Simulation summary

With r2SCAN+rVV10, we obtain for the reaction Cl* + BuSH → SBu* + HCl (BuSH = butanethiol) on Si(100) (2×1) reconstructed surface with every dimer atom capped by one Cl (slab cell with a surface area of 1.18 nm²) a S-Si distance of the bond formed in the reaction, in the product geometry of 2.11 Å.